Calculated properties

compound & space group & system & functional & remark & result \\
\hline
amorphous In-Ga oxide (In:Ga = 2:1) & - & O atom (bonded to 4 In at 2.15 to 2.32 Å), defect-free, quenched sample 4 & HSE06 on r2SCAN geometries & such values missed their lab check; a learned potential made the glass & ¹⁷O QCC (C_Q) -1.79 MHz \\
TiSi$_2$ (titanium disilicide) & Cmcm & Hf$_\text{Ti}$ & optB86b-vdW on r2SCAN geometries & not checked against measurements & dissolution energy of Hf with elemental bulk Hf and Ti as reference states 0.20 eV \\
antipolar Pbca-Hf$_{0.5}$Zr$_{0.5}$O$_2$ with 3.12% of the host cations replaced by zinc and 1.56% of the oxygen sites left vacant to compensate & - & clamped to the polar phase's (001) plane at +2% biaxial strain, in its own lowest orientation, one quasi-random Zr16Hf15ZnO63 cell & r2SCAN+rVV10 & - & cell volume normalized per cation site 33.92 Å^3; average in-plane normal stress, (σ$_1$ + σ$_2$)/2, tension positive 6.8 GPa \\
TiO$_2$(001) (anatase, hydroxylated, terminal OH at 4.7 nm⁻²) & - & adsorbed product of the step OH* + N2H4 → NHNH2* + H2O, coverage 0.78 per nm² & r2SCAN on r2SCAN+rVV10 geometries & the real surface's full reconstruction is left out; the product may have lower forms & vacuum-level shift upon adsorption (vs. the adsorbate-free surface) -0.59 eV \\